Computed values

With HSE06@PBE, we obtain for Li2TaNbO6 [R3] (+2.25% biaxial strain in the (11-20) plane) a calculated band gap of 5.30 eV.
With DFT-LDA, we obtain for Ge2ZrTiO6 [I4mm, no. 107] (remark: without LO-TO splitting) a highest zone-center phonon frequency of 856 cm-1.
With GGA-PBEsol, we obtain for a sheet of SnZnTe2 a hole mass (harmonic mean over directions) of 0.182 m_e.
With GLLB-SC, we obtain for a sheet of SnGeSSe (+2% uniaxial strain along a shortest lattice vector) a calculated smallest direct gap of 1.737 eV.
Calculations on ZrCrCSi [R3m] with PET-OMat-S (machine-learned potential) yield a formation energy of -0.30 eV/atom.
Calculations on SrCaHf2O6 [I-42m, no. 121] (-2.4% (001) biaxial strain) with r²SCAN yield a mean electron effective mass of 0.94 m_e.
Calculations on PdIr [R-3m] (+2.4% biaxial strain in the (0001) plane) with GGA-PBE (remark: doubtful: the average over energy may be far from the value at the Fermi level itself, and can even change the other way) yield a density of states within about 0.2 eV of the Fermi level of 1.257 states/eV per atom.
Calculations on MoNi2Al [Fm-3m, no. 225] with GGA-PBE yield a volume of 12.9 Å³/atom.
With DFT-LDA, we obtain for Hf2CoNiSi2 [R3m] a net magnetic moment of 0.00 μB/atom.
Calculations on CdZnSc4O8 [F-43m, no. 216] (keeping the CdZnIn4O8 lattice) with GGA-PBEsol yield a static dielectric constant of 22.2.
With PET-OMat-S (machine-learned potential), we obtain for Al3B5N8 [Cm] (-2% uniaxial strain along [100]) a volume of 7.6 Å³/atom.
Calculations on Rb2YTe2F [Cmmm] with GGA-PBEsol yield a volume of 32.5 Å³/atom.
Calculations on DyAuGe [P63mc, no. 186] with MACE-MPA-0 (machine-learned potential) yield a formation energy of -0.84 eV/atom.
Calculations on Ru6MoSi6 [P6/mmm, no. 191] (keeping the Ni6MoSi6 lattice) with r²SCAN yield a density of states within about 0.4 eV of the Fermi level of 0.609 states/eV per atom.
With DFT-LDA, we obtain for Fe2CoNi [P4/mmm] (remark: doubtful) a mean Fermi velocity of 2.276 10⁵ m/s.
With PET-OMat-S (machine-learned potential), we obtain for TaReMoP3 [Amm2, no. 38] a shear modulus (Hill average) of 119.7 GPa, a Young's modulus (Hill average) of 301.6 GPa, a Poisson's ratio (Hill average) of 0.260, a longitudinal speed of sound in a polycrystal of 5.968 km/s, a transverse speed of sound in a polycrystal of 3.398 km/s and an elastic Debye temperature of 457.5 K.